{"compound": "NbMoS2Se2", "space_group": "P-6m2", "method": "r2SCAN+rVV10", "density of states within about 0.4 eV of the Fermi level [states/eV per atom]": 0.467}
{"compound": "Mg2Cu", "space_group": "Fddd", "method": "PBEsol", "density of states within about 0.4 eV of the Fermi level [states/eV per atom]": 0.335}